According to HISS, BaSO3 (space group P21/m) has a computed band gap of 6.58 eV. According to DFT (PBEsol), antiperovskite Co3MgC (space group Pm-3m) has a density of states within about 0.2 eV of the Fermi level of 0.707 states/eV per atom, a spin polarisation near the Fermi level of -49.66 % and a largest spin moment on one atom of 0.379 μB. At the BEEF-vdW level, orthorhombic TaNiB (space group Cmcm) shows a computed band gap of 0.00 eV. According to optB88-vdW, monoclinic NbRh (space group P2/m) (remark: doubtful: it includes the strain energy of another functional's geometry) has an energy of formation of -0.42 eV/atom. At the BLYP level, ScVO3 (space group R3c) (remark: doubtful: it includes the strain energy of another functional's geometry) shows an energy of formation of -3.11 eV/atom. According to DFT (r2SCAN), orthorhombic SnCGeSi5 (space group Pmm2) has a volume of 19.1 Å³/atom. According to r2SCAN0, trigonal Pb2CdSTe2 (space group P-3m1) has a computed smallest direct gap of 2.024 eV. According to DFT (LDA), hexagonal V2AlO (space group P6_3/mmc) has a computed band gap of 0.00 eV. According to hybrid DFT (HSE06), tetragonal CdAc2O4 (space group I4/mmm) has an energy of formation of -2.53 eV/atom. When ReO3 (Pm-3m) is measured, the resistivity is 10 μΩ cm (300 K). At the DFT (r2SCAN) level, ReO3 (space group P4/mmm) shows a phonon-limited resistivity at 300 K of 5.9 μΩ cm. According to DFT (PBEsol), tetragonal Sc2Pd2PBiO2 (space group P4mm) has a bulk modulus of 76 GPa. At the hybrid DFT (HSE06) level, triclinic CdAl2SeTe3 (space group P1) (ε_[010] = -1.5%, uniaxial) shows a computed band gap of 2.52 eV. According to DFT (r2SCAN), trigonal InGa3P3Sb (space group P3m1) (biaxially strained by -1.6% in the (11-20) plane) has an energy relative to the unstrained cell of 5.207 meV/atom and a mean in-plane stress, positive in tension of -2.351 GPa. According to hybrid DFT (HSE06), trigonal RuAl3 (space group P-3m1) (remark: doubtful) has a mean Fermi velocity of 7.322 10⁵ m/s. According to DFT (LDA), rhombohedral LiAgNb2O6 (space group R3) has an energy of formation of -2.58 eV/atom. According to DFT (r2SCAN), rhombohedral PbZn3Se4 (space group R3m) has a mean electron mass of 0.62 m_e.